compound	case	functional	remark	result
5-layer stack of H-MoTe2 in AbA BcB AbA BcB CaC stacking	sites lettered from the bottom, anions in capitals	rev-vdW-DF2 with spin-orbit coupling	not checked against measurements	conduction band edge at a fraction 0.63 of the path from Γ to K with respect to the vacuum level above the slab -4.229 eV; fraction of the CBM state localized on layer 1 from the bottom 12 %; fraction of the CBM state localized on layer 2 from the bottom 25 %; fraction of the CBM state localized on layer 3 from the bottom 39 %; fraction of the CBM state localized on layer 4 from the bottom 20 %; fraction of the CBM state localized on layer 5 from the bottom 5 %
MoSe2, 5 layers, stacked AbA BcB CaC BcB AbA	sites lettered from the bottom, anions in capitals	rev-vdW-DF2 with spin-orbit coupling	not checked against measurements	conduction band edge at a fraction 0.56 of the path from Γ to K with respect to the vacuum level above the slab -4.250 eV; fraction of the CBM state localized on layer 1 from the bottom 14 %; fraction of the CBM state localized on layer 2 from the bottom 24 %; fraction of the CBM state localized on layer 3 from the bottom 23 %; fraction of the CBM state localized on layer 4 from the bottom 24 %; fraction of the CBM state localized on layer 5 from the bottom 14 %